Calculated properties

- β-Si3N4(0001) with 6.0 OH and 6.0 NH per nm², reaction O-H* + Ru(EtCp)2 → O-Ru(EtCp)* + EtCpH (Ru(EtCp)2 = bis(ethylcyclopentadienyl)ruthenium), 1.50 nm² cell, gas at 10 Pa: transition-state theory on r²SCAN+rVV10 (remark: this method missed its lab check on sticking probabilities; the slab has a lower form) Arrhenius activation energy of the reaction from the adsorbed state at 250 °C 1.72 eV, log10(A / s⁻¹) for the reaction from the adsorbed state at 250 °C 12.7, log k (base 10, k in s⁻¹) for the surface reaction from the adsorbed state at 250 °C -3.9, common logarithm of the rate coefficient for the reverse process (per second) at 250 °C 11.4, log10 of the reactive sticking coefficient at 250 °C -18.5
- otherwise H-covered 4H-SiC(0001̄), reaction SiH3CH3(g) → SiH2CH3* + H* (dissociative adsorption) at two neighbouring top atoms (bare C and bare C), cell cross-section 0.98 nm² parallel to the surface: rev-vdW-DF2//r²SCAN+rVV10 (remark: not checked against measurements) adsorption energy before reaction, E(adsorbed) − E(separated) -0.34 eV, reaction energy ΔE, separated reactants → product -4.34 eV
- ZnO, point defect In_Zn, lowest-energy configuration for each charge state: DD-r²SCAN (remark: not checked against measurements) P_min (q = +1, EF at VBM), lowest principal value of the elastic dipole tensor Pij (P > 0 for expansion) 6.9 eV, elastic dipole tensor, middle principal component, q = +1, EF at VBM, positive if the defect expands the lattice 9.1 eV, most positive principal value of the elastic dipole tensor for charge state +1, Fermi level pinned at the VBM (positive for an expansive defect) 9.1 eV
- methylated amorphous SiO₂ with 2.8 Si-CH₃/nm² and 1.4 OH/nm² (model of SiOCH), reaction C-H* + RuO4 → C-(RuO4·H)* at a full inhibitor layer of octylphosphonic acid (bound by OctPO3H2 + OH* → PC8H18O3* + H2O; 0.7 per nm²), cell footprint 1.45 nm²: optB88-vdW//r²SCAN+rVV10 (remark: not checked against measurements; one patch of a glass that a learned potential made; the slab may have a lower form) final-state energy with products adsorbed, relative to reactants at infinite separation -0.86 eV
- MeNH2 adsorbed on bare TiN(100), adsorbed without dissociation, 0.86/nm²: r²SCAN+rVV10 (remark: the program warned about an electronic state) slab deformation energy 0.07 eV, molecular deformation energy on adsorption 0.01 eV, interaction term of the adsorption energy, with adsorbate and surface in their deformed geometries -1.20 eV, non-local dispersion part of the adsorption energy -0.24 eV
- gaseous AlH(OiPr), name: hydrido(isopropoxo)aluminium: binary-encounter-Bethe (BEB) theory on Hartree-Fock orbitals with an ωB97M-V threshold (remark: not checked against measurements) Maxwellian-averaged ionization rate coefficient at an electron temperature of 2 eV 6.1e-16 m³/s, Maxwellian-averaged ionization rate coefficient at an electron temperature of 3 eV 3.5e-15 m³/s, Maxwellian-averaged ionization rate coefficient at an electron temperature of 5 eV 1.9e-14 m³/s, Maxwellian-averaged ionization rate coefficient at an electron temperature of 10 eV 9.3e-14 m³/s
- hydrogenated amorphous silicon carbon nitride (SiCN:H) with 39 at.% H (model composition Si₃₆N₂₂C₂₈H₅₄), reaction Si-C + HCl → Si-Cl + H-C of one molecule with one Si-C bond, at one 1.89 Å bond picked for a low transition state and for a low product, with the attacked Si bonded to 1 H, 1 N and 2 C, and the leaving C to 1 H and 3 Si at angles of 90°, 110° and 146° to the bond: PBE0-D3(BJ) on r²SCAN+rVV10 geometries (remark: the glass is a bond-switching model; the highest of 2 saddles) calculated zone-centre energy gap of the cell at the reaction's saddle point 4.24 eV
- monoclinic ZrO2 [P21/c], Sb on Zr's site, charge +1, no free-carrier scattering, 1e20 defects/cm³, averaged over directions: PBEsol (partly with r²SCAN force constants) + T-matrix and Boltzmann transport (remark: the same calculation in r2SCAN missed its lab check on dopants that give free carriers; the host's anharmonic force constants fit less well than usual) phonon thermal conductivity at 300 K with the defect's mass mismatch but unchanged force constants 10.6 W/mK
- a-GaZnO (Ga:Zn = 1:5), O atom (bonded to 4 Zn; 2.85 Å from the defect) at an O vacancy holding two H (charge 0; as two H on metals; the missing O was bonded to 2 Ga and 1 Zn; nearest metals Ga at 1.7 Å, Zn at 1.9 Å, Ga at 2.9 Å, Zn at 3.4 Å and Zn at 3.6 Å): HSE06 on r²SCAN geometries (remark: such values missed their lab check; a learned potential made the glass; includes a lasting rearrangement of the glass) C_Q(¹⁷O) 1.78 MHz
- non-crystalline In–Ga–Zn oxide with [In]:[Ga]:[Zn] = 3:1:2, In atom (with a share of the trapped electrons; neighbours O at 2.06, 2.07, 2.17, 2.26 and 2.27 Å; nearest metal In at 3.02 Å; 4.7 Å from the defect) at an O vacancy holding one H (charge -1; as H on metal; the missing O was bonded to 2 In, 1 Ga and 1 Zn; nearest metals Zn at 1.9 Å, Ga at 2.0 Å, In at 2.1 Å, In at 2.4 Å and Ga at 3.4 Å): HSE06 on r²SCAN geometries (remark: such values missed their lab check, which had only other elements; a learned potential made the glass; it may ionize in a larger cell; metals trap two of the electrons, and in HSE06 such forms are almost never as stable as charge +1) C_Q (e²qQ/h) of ¹¹⁵In -201 MHz, quadrupole asymmetry parameter η 0.53
- gaseous IrH(chd), name: (1,3-cyclohexadiene)hydridoiridium: ωB97M-V//ωB97X-D3(BJ) Ir 5d character of the vertically ionized orbital 91 %, Ir 6s character of the vertically ionized orbital 4 %, root-mean-square orbital radius r_rms of the electron removed by vertical ionization 1.2 Å
- non-crystalline Al₂O₃ with 7.2 surface OH groups per square nanometer, reaction [C6H6N]* + MoO2Cl2 → Cl* + [C6H6N]MoO2Cl at a full inhibitor layer of aniline (bound by aniline + OH* → C6H6N* + H2O; 4.5 per nm²), cell footprint 1.11 nm²: HSE06-D3(BJ)//r²SCAN+rVV10 (remark: not checked against measurements; one patch of a glass that a learned potential made; the slab has a lower form) reaction energy from the separated reactants to the separated products 0.09 eV
- zinc-blende AlP [F4̄3m, cubic], point defect Ta_Al, neutral defect with 2 unpaired electrons, concentration 1 × 10²⁰ cm⁻³: r²SCAN + T-matrix and Boltzmann transport (remark: this method missed its lab check; leaves out scattering by the defect's spin or reorientation) phonon thermal conductivity at 200 K 50.6 W/mK, phonon thermal conductivity at 400 K 31.8 W/mK, phonon thermal conductivity at 600 K 23.2 W/mK
- Ti substituting for Mo at the (112)[1-10] symmetric tilt grain boundary in C11b MoSi2, 2.44 solute atoms per nm²: PBEsol + Landauer transport (remark: the same calculation in r2SCAN missed its lab check on pure metals' clean boundaries; may not be converged; sensitive to the cell, as the crystal has few channels) increase in resistance-area product over the clean boundary 12.3 fΩ m², RA 26.0 fΩ m², mean electron reflection probability 79.0 %, Landauer–Büttiker conductance per unit area 0.03034 ×10¹⁵ S/m²
- a-InZnO (In:Zn = 5:1), O atom (bonded to 2 In and 1 Zn; 2.61 Å from the defect) at interstitial H (charge -1; as H on metal; nearest metals In at 1.9 Å, In at 1.9 Å, Zn at 2.8 Å, Zn at 2.9 Å and In at 3.1 Å): r²SCAN (remark: such values missed their lab check; a learned potential made the glass; usually not the lowest form at this charge; includes a lasting rearrangement of the glass) C_Q(¹⁷O) 5.38 MHz, quadrupole asymmetry parameter η 0.40
- gaseous Nb(SH), name: (sulfanyl)niobium: ωB97M-V//ωB97X-D3(BJ) Nb 5s character of the vertically ionized orbital 59 %, Nb 4d character of the vertically ionized orbital 36 %, root-mean-square orbital radius r_rms of the electron removed by vertical ionization 1.8 Å
- one Al atom on a free-standing trigonal-prismatic (1H) NbS₂ monolayer missing one S atom from its upper face, as adsorbed, bottom-side approach: rev-vdW-DF2 (remark: the same calculation in r2SCAN+rVV10 missed its lab check) Δz from the sheet mid-plane (positive upward) -3.08 Å
- gas-phase electron-impact dissociative ionization GaCl(NH₃) + e⁻ → Cl⁺ + Ga(NH₃) + 2e⁻: PBE0-D3(BJ)//ωB97X-D3(BJ) (remark: not checked against measurements) thermochemical onset at 0 K 17.71 eV
- an O vacancy in amorphous InGaZnO4 of low density (5.24 g/cm³), 168-atom sample no. 2: r²SCAN (remark: a learned potential made the glass; not checked against measurements; the RPA puts such levels lower in energy) EC − ε(+2/0) with each charge state at its lowest-energy site -0.16 eV
- the aqueous cleavage of the Si-Ge bond of SiH(GeH3)(OH)-GeH3 (a cluster model of SiGe) by OH⁻, 3 further explicit waters, etchant at 1 mol/L, associative path: LC-ωPBE-D3(BJ)/SMD//B3LYP-D4 (remark: this method missed its lab check) Gibbs free energy of the reactant complex relative to the separated reactants at 25 °C -10.5 kJ mol⁻¹, G_rel of the Si–O bond-forming, H-transfer transition state TS1 (25 °C, zero at separated reactants) 44.9 kJ mol⁻¹, Gibbs energy change from the separated reactants to the first intermediate (adduct) at 25 °C 13.9 kJ mol⁻¹, Gibbs energy at 25 °C of the second transition state, where the silicon–germanium bond breaks, referenced to infinitely separated reactants 30.0 kJ mol⁻¹, ΔG(IM2) relative to isolated reactants (bond cleaved, new group on central atom, T = 25 °C) -5.3 kJ mol⁻¹, G_rel of the 3rd TS (H transfer, T = 25 °C, zero at separated reactants) 2.5 kJ mol⁻¹
- Co [P63/mmc], cleavage through a sheet of Be on Co sites in the (0001) plane, 4.78 Be per nm² or 1 per 4 primitive cells of the plane, neutral cell, cut between atomic planes 1.98 Å apart: PBEsol (remark: not checked against measurements) change in rigid work of separation per Be atom relative to the pure crystal -0.17 eV, σ_max of the rigid traction–separation curve 35.5 GPa, relative shift of the maximum traction from the pure-crystal value -2.1 %
- bare NiSi (010) substrate (Pnma axes, b < a, c), N atom (bonded to 3 H, and to Si of the surface) of intact adsorbed NH3, adsorbate coverage of 0.89 per nm²: PBEsol ΔSCF on r²SCAN+rVV10 geometries (remark: not checked against measurements; the thin slab distorts; the surface is metastable, as it has a lower form) N 1s BE shift from N with 3 bonded H neighbors in NH₃ vapor (WF of the adsorbate-free surface added) 0.30 eV
- Ir(acac)(CO)2 adsorbed on Ir(111) precovered with 2.5 acac per nm², 1.61 nm² cell, acac: acetylacetonate: optB88-vdW//rev-vdW-DF2 (remark: the same calculation in rev-vdW-DF2 missed its lab check on clean surfaces) energy of adsorption (negative = exothermic) -1.68 eV, ΔΔE_ads vs. clean surface (positive = weaker binding) 1.31 eV
- bulk crystalline LiF [Fm-3m], etch reaction LiF(s) + HCOOH(g) → Li(HCOO)(g) + HF(g): ωB97M-V//r²SCAN+rVV10 (remark: only r2SCAN+rVV10 has a lab check's verdict) energy change of the overall reaction per etched atom 2.51 eV
- one sulfur atom incorporated on the aluminum sublattice in the outermost plane of the aluminum-terminated (110) face of Al₃Ta: RPBE on rescaled rev-vdW-DF2 geometries (remark: the same calculation in rev-vdW-DF2 missed its lab check on pure metals) ΔE for host + H₂S(g) → host with S replacing one Al + H₂(g) + Al(s) 0.24 eV, segregation energy relative to the equivalent site 5.3 Å below the surface (negative if this site is favored) -1.90 eV
- Si(100)-(2×1) with every dimer capped by one OH and one H, the OH groups aligned on one side of the row, S atom (in CH4O2S, which has no bond to the surface; bonded to 2 O and C) of reacted MeSO3H (split into CH4O2S (with no bond to the surface) and O (on Si)), adsorbate coverage of 0.85 per nm²: HSE06 ΔSCF on r²SCAN+rVV10 geometries (remark: its lab check passed, but had no case like this; other products may be lower) EB(S 2p3/2) (adsorbate-free surface E_vac = 0, calibrated to one experimental line) 170.90 eV
- amorphous CaMgSi₂O₆ network, reaction Ca-O + H2O → Ca-OH + H-O of one molecule with one Ca-O bond, at one 2.45 Å bond picked for a low transition state and for a low product, with the attacked Ca bonded to 5 O, and the leaving O to 1 Si, 1 Mg and 1 Ca at angles of 98° and 137° to the bond, in the product: r²SCAN+rVV10 (remark: a learned potential made the glass; other bonds change too) distance between the attacked Ca and the leaving O 3.27 Å, d(Ca–O) between the attacked atom and the O from the molecule 2.24 Å, O(molecule)–H(transferred) distance 3.03 Å, r(leaving O···transferred H) 0.98 Å
- heavily arsenic-doped 3C-SiC (F-43m) with 1.56% carbon-site substitution (7.6×10²⁰ cm⁻³), regularly spaced neutral dopants, constrained to the pristine r2SCAN cell, no SO coupling: TASK on r²SCAN geometries (remark: the same calculation in HSE06 missed its lab check) calculated change in the gap between the host-like VBM and CBM on doping -0.107 eV
- RuAl(110) (clean surface), Cl atom (bonded to Si, and to Ru of the surface; one of 2 alike) of intact adsorbed SiMe2Cl2, adsorbate coverage of 1.00 per nm²: r²SCAN on r²SCAN+rVV10 geometries (remark: at best metastable, as a reacted form is lower) Cl Bader charge (ground state) -0.76 e, final-state Bader charge of Cl, including the core-hole charge -0.14 e, change in adsorbate Bader electron population from the ground state to the core-hole state (overestimates electron transfer) 0.42
- gas-phase negative ion formation via e⁻ + SO(OH) → S(OH)⁻ + O: r²SCAN-D4//ωB97X-D3(BJ) (remark: not checked against measurements) thermochemical onset at 0 K 3.68 eV
- Cu [Fm3̄m, cubic], Pt solute substituting for Cu at the 60° dislocation with Burgers vector 1/2⟨110⟩, b = 1/2⟨110⟩, line direction ⟨110⟩, slip plane (111), defect spacing of 7.6 Å along the line: r²SCAN on PBEsol geometries (remark: this method missed its lab check) dislocation binding energy Eb (Eb > 0 means attraction) 0.15 eV
- AlN(0001), with NH2 on three in four of the top Al atoms and NH3 on the rest, F atom (bonded to B; accepting 2 H bonds from N; one of 3 alike) of intact adsorbed BF3, coverage 1.00 per nm²: HSE06 ΔSCF on r²SCAN+rVV10 geometries (remark: not checked against measurements; the slab has an unscreened polarization field) F 1s core-level shift with respect to B-bound F in gaseous BF₃ -5.05 eV